Computed values

With DFT-HSE06, we obtain for a Zr dopant on a C site in 3C-SiC (space group F-43m) (+2 charge state, Zr relaxes to an interstitial-like position next to the vacated site) (remark: from a small supercell, whose images affect the defect strongly) a distance r(Zr–C) to the 3 nearest C atoms adjacent to Zr or to its site before relaxation of 2.19 Å, a Zr–C bond-stretching force constant k (3 closest C among the neighbours of Zr and of its original site) of 10.5 eV/Å², a distance r(Zr–Si) to the 3 nearest Si atoms adjacent to Zr or to its site before relaxation of 2.34 Å, a Zr–Si bond-stretching force constant k (3 closest Si among the neighbours of Zr and of its original site) of 18.8 eV/Å², a d(Zr–Si) for the 4th closest Si atom among the neighbours of Zr and of its initial site of 2.98 Å and a radial force constant for the 4th shortest Zr–Si contact (counting Si atoms neighbouring Zr or its unrelaxed site) of 2.2 eV/Å².